Simulation summary

Calculations on the surface reaction RhCl(CO)_ads → RhCl_ads + CO_ads on Rh(211) with an O precoverage of 15.0 × 10¹⁴ atoms/cm² (1.07 nm² cell) with r2SCAN+rVV10//rev-vdW-DF2 (remark: the same calculation in rev-vdW-DF2 missed its lab check on clean surfaces' barriers; the search may have missed a lower arrangement of the layer; the slab's lower magnetic state isn't used; it binds differently on the clean surface) yield a change in apparent activation energy relative to the clean surface, both measured from the gas phase of 3.97 eV.
With optB88-vdW//rev-vdW-DF2, we obtain for the reaction Ru(chd)(CO)3* → Ru(chd)(CO)2* + CO* on Ru(10-15) precovered with 5.9 CO per nm² (1.69 nm² cell, chd: 1,3-cyclohexadiene) (remark: the same calculation in rev-vdW-DF2 missed its lab check on clean surfaces' barriers; the clean surface was searched harder than the layer; it binds differently on the clean surface) a change in apparent activation energy relative to the clean surface, both measured from the gas phase of 0.09 eV.